1. amorphous In-Ga-Zn oxide (In:Ga:Zn = 1:3:6), O atom (bonded to 1 Ga and 2 Zn; 2.81 Å from the defect) at an O vacancy (charge +2; the missing O was bonded to 2 Ga and 1 Zn; nearest metals Ga at 1.8 Å, Zn at 2.0 Å, Ga at 2.7 Å, Zn at 3.0 Å and Zn at 3.5 Å): HSE06 on r²SCAN geometries (remark: such values missed their lab check; a learned potential made the glass; includes a lasting rearrangement of the glass; the sign means little, as η is near 1) quadrupole coupling C_Q of ¹⁷O 3.87 MHz
2. a-In-Ga-O (cation ratio In:Ga = 1:2), O atom (bonded to 2 In and 1 Ga; 2.57 Å from the defect) at an O vacancy holding one H (charge +1; as H on metal; the missing O was bonded to 4 In; nearest metals In at 2.1 Å, In at 2.2 Å, In at 2.3 Å, Ga at 3.3 Å and In at 3.6 Å): LAK on r²SCAN geometries (remark: such values missed their lab check; a learned potential made the glass) quadrupole coupling C_Q of ¹⁷O 3.75 MHz
3. low-density amorphous InGaZnO4 (4.75 g/cm³), O atom (bonded to 1 In and 2 Zn; 2.84 Å from the defect) at an O vacancy holding one H (charge -1; as H on metal; the missing O was bonded to 1 Ga and 2 Zn; nearest metals Ga at 1.8 Å, Zn at 2.3 Å, Zn at 2.7 Å, In at 3.1 Å and Ga at 3.8 Å): HSE06 on r²SCAN geometries (remark: such values missed their lab check; a learned potential made the glass; metals trap two of the electrons, and in HSE06 such forms are almost never as stable as charge +1) quadrupole coupling C_Q of ¹⁷O 5.56 MHz
4. amorphous In-Ga-Zn oxide (In:Ga:Zn = 2:2:1), O atom (bonded to 3 Ga at 1.88 to 1.98 Å), defect-free, quenched sample 2: r²SCAN with semicore states (remark: such values missed their lab check; a learned potential made the glass) quadrupole coupling C_Q of ¹⁷O 4.71 MHz